Calculated properties

Task: estimate the optB88-vdW result for iron antimonate [Cmmm, orthorhombic].
Answer: largest spin moment on one atom 3.926 μB